{"compound": "Ba-In compound BaIn", "space_group": "P-1", "method": "DFT (PBEsol)", "density of states within about 0.4 eV of the Fermi energy [states/eV per atom]": 0.701}
{"compound": "In₆PBi₂Sb₃", "space_group": "Cm", "system": "[001] axis strained uniaxially by +2%", "method": "rev-vdW-DF2", "density of states within about 0.4 eV of the Fermi energy [states/eV per atom]": 0.112}
{"compound": "Zr₄NO", "space_group": "I4₁md", "system": "ε = -3% along [001], all other strain components zero", "method": "DFT (PBEsol)", "remark": "doubtful: the average over energy may be far from the value at the Fermi level itself, and can even change the other way", "density of states within about 0.4 eV of the Fermi energy [states/eV per atom]": 0.492}
{"compound": "Sn6S5", "space_group": "C2/m", "system": "-0.8% uniaxial strain along [001]", "method": "DFT (PBEsol)", "density of states within about 0.4 eV of the Fermi energy [states/eV per atom]": 0.294, "strain-induced change in total energy [meV per atom]": 0.159, "uniaxial stress (+ tensile, − compressive) [GPa]": -0.266}
{"compound": "Ti-Mo-Fe compound Ti₅MoFe₆", "space_group": "Immm", "system": "ε = +3.6% along [100], all other strain components zero", "method": "r2SCAN meta-GGA", "remark": "doubtful", "density of states within about 0.4 eV of the Fermi energy [states/eV per atom]": 0.668, "spin polarization near the Fermi level [%]": 32.66, "largest atomic spin magnetic moment [Bohr magnetons]": 1.369}
{"compound": "Nb₅Si₃ (niobium silicide)", "space_group": "I4/mcm", "system": "-3.6% biaxial strain parallel to (110)", "method": "r2SCAN meta-GGA", "density of states within about 0.4 eV of the Fermi energy [states/eV per atom]": 0.390, "strain-induced change in total energy [meV per atom]": 58.09, "⟨σ∥⟩ (tension positive) [GPa]": -16.96}
{"compound": "RhFeNi₂O₆ (rhodium iron nickel oxide)", "space_group": "R3", "system": "R3 ordering, 75% unlike pairs", "method": "r2SCAN meta-GGA", "remark": "doubtful: two programs disagree under PBEsol", "density of states within about 0.4 eV of the Fermi energy [states/eV per atom]": 0.369, "largest atomic spin magnetic moment [Bohr magnetons]": 3.774, "E_rel (reference: R3 ordering, 100% unlike pairs) [meV per atom]": 5.166}
{"compound": "Ga6N3P2As", "space_group": "Pmm2", "method": "DFT (PBEsol)", "density of states within about 0.4 eV of the Fermi energy [states/eV per atom]": 0.065}
{"compound": "Ta2CoAl3", "space_group": "P63/mmc", "method": "rSCAN", "density of states within about 0.4 eV of the Fermi energy [states/eV per atom]": 0.661}
{"compound": "V₂GaS₄ (vanadium gallium sulfide)", "space_group": "I4₁/amd", "system": "ε = +2% along [110], all other strain components zero", "method": "DFT (PBEsol)", "density of states within about 0.4 eV of the Fermi energy [states/eV per atom]": 0.634, "largest atomic spin magnetic moment [Bohr magnetons]": 1.833, "strain-induced change in total energy [meV per atom]": 3.086, "uniaxial stress (+ tensile, − compressive) [GPa]": 2.644}
{"compound": "ZrMo₃S₂Te₆", "space_group": "P3m1", "method": "rev-vdW-DF2", "density of states within about 0.4 eV of the Fermi energy [states/eV per atom]": 0.419}
{"compound": "Hf-V-Mo-W compound HfV₈Mo₂W", "space_group": "P3m1", "system": "under 2.5 GPa", "method": "optPBE-vdW", "density of states within about 0.4 eV of the Fermi energy [states/eV per atom]": 0.826}
{"compound": "W₂V₂S₅Te₃", "space_group": "Pm", "system": "-2.25% biaxial strain parallel to (100)", "method": "rev-vdW-DF2", "density of states within about 0.4 eV of the Fermi energy [states/eV per atom]": 0.576, "strain-induced change in total energy [meV per atom]": 7.291, "⟨σ∥⟩ (tension positive) [GPa]": -2.542}
{"compound": "CoAu2SnIn", "space_group": "P3m1", "system": "no spin", "method": "DFT-LDA", "density of states within about 0.4 eV of the Fermi energy [states/eV per atom]": 0.773}
{"compound": "La3Pt7Pd2", "space_group": "R-3m", "method": "DFT-LDA", "density of states within about 0.4 eV of the Fermi energy [states/eV per atom]": 0.651}
{"compound": "WV2MoSe8", "space_group": "Cm", "system": "-0.8% biaxial strain in the (100) plane", "method": "r²SCAN-L", "density of states within about 0.4 eV of the Fermi energy [states/eV per atom]": 0.409}
{"compound": "CH4P2Te", "space_group": "P21212", "system": "at 0.5 GPa", "method": "DFT-LDA", "density of states within about 0.4 eV of the Fermi energy [states/eV per atom]": 0.129}
{"compound": "NbW₃S₇Se", "space_group": "P3m1", "method": "LDA+SOC", "density of states within about 0.4 eV of the Fermi energy [states/eV per atom]": 0.220}
{"compound": "Ta-V-Cr-Rh compound Ta₂V₂CrRh", "space_group": "Cm", "method": "HSE06 hybrid DFT", "density of states within about 0.4 eV of the Fermi energy [states/eV per atom]": 0.441}
{"compound": "Sc₆ZnS₂ (scandium zinc sulfide)", "space_group": "P-62c", "method": "OFR2", "density of states within about 0.4 eV of the Fermi energy [states/eV per atom]": 1.043}
{"compound": "PdFeOTe", "space_group": "Pmmn", "system": "uudd state", "method": "r2SCAN meta-GGA", "density of states within about 0.4 eV of the Fermi energy [states/eV per atom]": 0.477, "largest atomic spin magnetic moment [Bohr magnetons]": 3.538}
{"compound": "FePdSe₄ (iron palladium selenide)", "space_group": "P2₁/c", "method": "DFT (PBEsol)", "density of states within about 0.4 eV of the Fermi energy [states/eV per atom]": 0.637}
{"compound": "V₂SSe₃", "space_group": "Pmm2", "method": "SOGGA", "density of states within about 0.4 eV of the Fermi energy [states/eV per atom]": 0.468, "spin polarization near the Fermi level [%]": -19.30, "largest atomic spin magnetic moment [Bohr magnetons]": 0.896}
{"compound": "Nb-Cu-Co-Al compound NbCu₂CoAl₂", "space_group": "Pmma", "system": "ε = +2% along [010], all other strain components zero", "method": "DFT-LDA", "density of states within about 0.4 eV of the Fermi energy [states/eV per atom]": 0.572, "strain-induced change in total energy [meV per atom]": 3.311, "uniaxial stress (+ tensile, − compressive) [GPa]": 4.137}
{"compound": "Hf₂V₇C₆ (hafnium vanadium carbide)", "space_group": "P1", "system": "fixed Hf₂Nb₇C₆ cell", "method": "r2SCAN meta-GGA", "density of states within about 0.4 eV of the Fermi energy [states/eV per atom]": 0.644}
{"compound": "Nb₂MoWS₆Se₂", "space_group": "P1", "system": "biaxially strained by -3% in the (001) plane, cell otherwise fixed", "method": "DFT-LDA", "remark": "doubtful: the cells may differ in a second way, such as a distortion that only some of them made, so their differences needn't come from the stated change", "density of states within about 0.4 eV of the Fermi energy [states/eV per atom]": 0.501}
{"compound": "Sn₄S₇Te", "space_group": "P3m1", "system": "fixed W₄S₇Te cell", "method": "DFT-LDA", "remark": "doubtful: the cells may differ in a second way, such as a distortion that only some of them made, so their differences needn't come from the stated change", "density of states within about 0.4 eV of the Fermi energy [states/eV per atom]": 0.428}
{"compound": "LaFeO₃ (lanthanum iron oxide)", "space_group": "R-3c", "system": "parallel spin alignment", "method": "SCAN+rVV10", "density of states within about 0.4 eV of the Fermi energy [states/eV per atom]": 0.336, "spin polarization near the Fermi level [%]": -39.84, "largest atomic spin magnetic moment [Bohr magnetons]": 3.624, "experimental value": "LaFeO3 (Pnma): ordered moment = 4.6 μB (for Fe)"}
{"compound": "Ru-Ir-Pd-Ni compound Ru₃Ir₂PdNi₆", "space_group": "Pmm2", "method": "GAM", "density of states within about 0.4 eV of the Fermi energy [states/eV per atom]": 1.667}
{"compound": "Ti3Co8Al", "space_group": "P3m1", "method": "r2SCAN meta-GGA", "remark": "doubtful", "density of states within about 0.4 eV of the Fermi energy [states/eV per atom]": 1.027, "spin polarization near the Fermi level [%]": -41.37, "largest atomic spin magnetic moment [Bohr magnetons]": 1.650}
{"compound": "Ti-Nb-Co compound Ti₅NbCo₆", "space_group": "Immm", "method": "BEEF-vdW", "density of states within about 0.4 eV of the Fermi energy [states/eV per atom]": 0.997}
{"compound": "Y-Co-Sn compound Y₃Co₃Sn", "space_group": "Cmcm", "method": "HSE06 hybrid DFT", "remark": "doubtful: the cell isn't fully relaxed", "density of states within about 0.4 eV of the Fermi energy [states/eV per atom]": 0.468, "spin polarization near the Fermi level [%]": -19.72, "largest atomic spin magnetic moment [Bohr magnetons]": 2.027}